DFT results

[PBEsol+D3(BJ)] Ca2Ag3AuGe2S4Se4 in P2 (remark: doubtful: it includes the strain energy of another functional's geometry): energy of mixing from CaAu2GeS2Se2 and CaAg2GeS2Se2 in the C2 structure = 9.436 meV/atom
[DFT-r2SCAN] Ca2AgAu3Ge2S4Se4 in P2 (remark: doubtful: the cell and its end members may not have kept one structure): energy of mixing from CaAu2GeS2Se2 and CaAg2GeS2Se2 in the C2 structure = 5.638 meV/atom